{"compound": "BaTaP2", "space_group": "R-3m", "method": "PET-MAD-S 1.6 (machine-learned potential)", "frequency of the lowest Γ-point optical mode (negative values denote imaginary frequencies) [cm-1]": 85.08}
{"compound": "Bi2FeF8", "space_group": "C2/m", "system": "under biaxial strain of +0.5% in the (001) plane", "method": "HSE", "lattice constant a [Å]": 10.04, "b-axis lattice constant [Å]": 7.377, "cell length c [Å]": 4.756, "mass density [g cm⁻³]": 6.290, "⟨d_NN⟩ [Å]": 2.107, "min. Bi–1NN distance [Å]": 2.135}
{"compound": "B2PAs", "space_group": "I-42d", "method": "HSE", "lattice constant a [Å]": 4.644, "cell length c [Å]": 9.273, "mass density [g cm⁻³]": 4.236, "⟨d_NN⟩ [Å]": 1.986, "min. P–1NN distance [Å]": 1.961, "distance from P to its farthest first-shell neighbor [Å]": 1.961}
{"compound": "In2Al6N", "space_group": "Fm-3m", "method": "TM", "remark": "doubtful", "average DOS within approximately ±0.2 eV of the Fermi level [states/eV per atom]": 0.300}
{"compound": "Au3Ag4Cu2Sb3", "space_group": "P3m1", "method": "PET-MAD-S 1.6 (machine-learned potential)", "ΔE_f [eV per atom]": 0.2}
{"compound": "PtRuY", "space_group": "Imma", "method": "r²SCAN", "average DOS within approximately ±0.2 eV of the Fermi level [states/eV per atom]": 0.673}
{"compound": "In4RhLa2Si2", "space_group": "I4/mmm", "method": "MACE-MPA-0 (machine-learned potential)", "ΔE_f [eV per atom]": -0.5}
{"compound": "Au2GeSe3", "space_group": "Cm", "method": "vdW-DF3-opt2", "ΔE_f [eV per atom]": 0.0}
{"compound": "Al5In2Sb6As", "space_group": "R3m", "method": "r²SCAN", "mass density [g cm⁻³]": 4.608, "⟨d_NN⟩ [Å]": 2.670, "lattice constant a [Å]": 4.397, "cell length c [Å]": 75.54, "average distance from the Sb site to its 4 nearest neighbors [Å]": 2.708}
{"compound": "AgCuCo6", "space_group": "Pmm2", "system": "at 7.5 GPa", "method": "GGA-PBEsol", "calculated E_gap [eV]": 0.0}
{"compound": "PdCd", "space_group": "Pm-3m", "method": "rSCAN", "average DOS within approximately ±0.2 eV of the Fermi level [states/eV per atom]": 0.382}
{"compound": "NiTa7", "space_group": "Im-3m", "system": "under biaxial strain of +0.75% in the (110) plane", "method": "HSE", "calculated E_gap [eV]": 0.0}